amorphous In-Ga-Zn oxide (In:Ga:Zn = 2:1:1), 18 Zn atoms, defect-free, quenched sample 6
functional: r2SCAN
remark: not checked against measurements; a learned potential made the glass
initial-state σ(ΔEB) of Zn 1s across atoms: 0.30 eV
most negative initial-state Zn 1s XPS chemical shift from the mean binding energy: -0.65 eV
largest positive deviation of the initial-state Zn 1s core-electron binding energy (CEBE) from its mean over the atoms: 0.51 eV